P (Cmce), selenium on a lattice site (Se(P)), site fraction 1/24 / DFT (LDA) / density of states within about 0.4 eV of the Fermi energy 0.182 states/eV per atom
TaSiC2 (P3m1), under +1.5% of biaxial strain in the (0001) plane (on the ordered crystal's own axes) / DFT-PBE / density of states within about 0.4 eV of the Fermi energy 0.244 states/eV per atom